DFT results

We ran r2SCAN with a full core hole on an O atom (neighbours Ga at 1.86 Å (which has 4 O), Ga at 1.86 Å (4 O), Zn at 2.03 Å (4 O)) in low-density a-InGaZnO4 (ρ = 4.75 g/cm³) (defect-free, quenched sample 3, 1 eV broadening, energy scale calibrated to ZnO's measured peak) (remark: not checked against measurements; a learned potential made the glass) and found that its peak cross-section of the O K-edge absorption (1st of 2 peaks) is 1.22 Mb and its peak cross-section of the O K-edge absorption (2nd of 2 peaks) is 0.48 Mb.